First-principles data

Calculations on an O atom (bonded to 1 In and 3 Zn; 3.34 Å from the defect) at interstitial H (charge -1; as a hydroxyl; nearest metals In at 2.6 Å, Zn at 2.7 Å, In at 2.7 Å, Ga at 3.0 Å and Ga at 3.1 Å) in amorphous InGaZnO4 of low density (4.75 g/cm³) with HSE06 on r2SCAN geometries (remark: such values missed their lab check; a learned potential made the glass; metals trap two of the electrons, and in HSE06 such forms are almost never as stable as charge +1) yield a ¹⁷O C_Q of 3.62 MHz.